AgCu2SbTe4 (I-42m) by r2SCAN+rVV10 -> permittivity at 633 nm (ε1) 13, permittivity at 633 nm (ε2) 13
MnNiRuAl (F-43m) by DFT-r2SCAN -> permittivity at 633 nm (ε1) 1.4, permittivity at 633 nm (ε2) 31
VPd2Au2 (I4/mmm) by DFT-r2SCAN -> permittivity at 633 nm (ε1) -8.9, permittivity at 633 nm (ε2) 23
BiPd2Te2 (P63/mmc) by r2SCAN+rVV10 -> permittivity at 633 nm (ε1) -9.3, permittivity at 633 nm (ε2) 19
Ti2Pt9Ge (P4/mmm) by DFT-r2SCAN -> permittivity at 633 nm (ε1) 20, permittivity at 633 nm (ε2) 37
La2PtZn3 (Pmm2) by DFT-r2SCAN -> permittivity at 633 nm (ε1) -9.7, permittivity at 633 nm (ε2) 11
Hf2ZnIn (I4/mmm) by DFT-r2SCAN -> permittivity at 633 nm (ε1) -0.05, permittivity at 633 nm (ε2) 16
Ca5Ga5Sn (P-6m2) by DFT-r2SCAN -> permittivity at 633 nm (ε1) -1.6, permittivity at 633 nm (ε2) 24
Ru4Al3Si (P4/mmm) by DFT-r2SCAN -> permittivity at 633 nm (ε1) -0.43, permittivity at 633 nm (ε2) 3.7
ZrOsSi (Pnma) by DFT-r2SCAN -> permittivity at 633 nm (ε1) 13, permittivity at 633 nm (ε2) 20
LaNiGe (I41md) by DFT-r2SCAN -> permittivity at 633 nm (ε1) -3.6, permittivity at 633 nm (ε2) 14
FeAgZn4 (P4/mmm) by DFT-r2SCAN -> permittivity at 633 nm (ε1) -9.1, permittivity at 633 nm (ε2) 20